First-principles data

At the r2SCAN level, interstitial H in a stack of amorphous HfO2 between TiN(001) electrodes (1.6 Å from the electrode's outer plane at interface 1, 8.6×10¹³ per cm²) (remark: one site in one model; includes a wider rearrangement of the stack; not checked against measurements) shows a formation energy at the electrode's Fermi level (against H2 molecules) of -0.65 eV.